DFT results

| compound | symmetry | method | nearest neighbours (Nb–O) [Å] | nearest neighbours (Ta–O) [Å] | nearest neighbours (K–O) [Å] |
|---|---|---|---|---|---|
| K2TaNbO6 | P4mm | r²SCAN | 1.86 | 1.91 | 2.79 |